Computed values

According to r2SCAN + Landauer transport, Ti at the Σ5 (001) twist grain boundary in fcc Cu (substituting for Cu, 1.56 solute atoms per nm²) (remark: this method missed its lab check on pure metals' clean boundaries; what a magnetic solute adds depends strongly on the functional; the functionals differ on the solute's moment; may not be converged) has a specific resistance added to the clean boundary's of 0.252 fΩ m², a specific resistance of 0.410 fΩ m², a mean electron reflection probability of 31.2 % and a Landauer conductance per area of 0.7616 ×10¹⁵ S/m².
At the LAK + Landauer transport level, substitutional Sn on Cu sites at the θ-CuAl2 (112)[1-10] symmetric tilt boundary (1.21 solute atoms per nm²) (remark: the same calculation in r2SCAN missed its lab check on pure metals' clean boundaries; may include another fault beside the boundary; a lower structure may exist; may not be converged) shows a specific resistance added to the clean boundary's of 0.066 fΩ m², a specific resistance of 0.678 fΩ m², a mean electron reflection probability of 39.8 % and a Landauer conductance per area of 0.5866 ×10¹⁵ S/m².
According to r2SCAN + Landauer transport, the symmetric [1-10] tilt boundary Σ19 (116) with N solute in its core in body-centred cubic W (interstitial, 3.23 solute atoms per nm²) (remark: this method missed its lab check on pure metals' clean boundaries; the functionals differ widely on the added resistance; may not be converged) has a specific resistance added to the clean boundary's of -0.12 fΩ m², a specific resistance of 1.18 fΩ m², a mean electron reflection probability of 51.0 % and a Landauer conductance per area of 0.4305 ×10¹⁵ S/m².
At the LAK + Landauer transport level, the CsCl-type RuAl Σ3 (111)[1-10] symmetric tilt boundary with Mg replacing Ru (3.24 solute atoms per nm²) (remark: the same calculation in r2SCAN missed its lab check on pure metals' clean boundaries; may not be converged) shows a specific resistance added to the clean boundary's of 0.66 fΩ m², a specific resistance of 2.19 fΩ m², a mean electron reflection probability of 75.3 % and a Landauer conductance per area of 0.3431 ×10¹⁵ S/m².
According to r2SCAN + Landauer transport, tantalum at the symmetric [1-10] tilt boundary Σ3 (112) of fcc rhodium (substituting for Rh, 1.41 solute atoms per nm²) (remark: this method missed its lab check on pure metals' clean boundaries; the solute hardly binds there; the solute's site lies off the boundary plane; may not be converged) has a specific resistance added to the clean boundary's of 0.065 fΩ m², a specific resistance of 0.433 fΩ m², a mean electron reflection probability of 50.0 % and a Landauer conductance per area of 1.156 ×10¹⁵ S/m².
According to LAK + Landauer transport, Zn substituting for Ti at the (131) twin boundary in C54 TiSi2 (2.74 solute atoms per nm², with a the shortest axis and c the longest) (remark: the same calculation in r2SCAN missed its lab check on pure metals' clean boundaries; may not be converged) has a specific resistance added to the clean boundary's of 0.39 fΩ m², a specific resistance of 2.30 fΩ m², a mean electron reflection probability of 59.1 % and a Landauer conductance per area of 0.2570 ×10¹⁵ S/m².